CuPd2Ge (Fm-3m, no. 225) by GGA-PBEsol -> atomic volume 13.7 Å3/atom
CdRb2GeSe4 (I-4, no. 82) by r²SCAN -> atomic volume 32.5 Å3/atom
AgPt6Sc (P4/mmm, no. 123), -0.8% equibiaxial strain in (001) by r²SCAN -> atomic volume 15.6 Å3/atom
NiAuIn (Imma), -0.8% uniaxial strain along [010] by r²SCAN -> atomic volume 18.3 Å3/atom